Within r2SCANh, W10O29 in P2/m is found to have a magnetic moment of 0.0 μB per atom.